compound; symmetry; theory; density [g/cc]; ΔE vs. competing phases [meV atom⁻¹]; E_coh [eV per atom]
tetragonal AlF6Lu; #87; r2SCAN; 4.40; 30; 5.75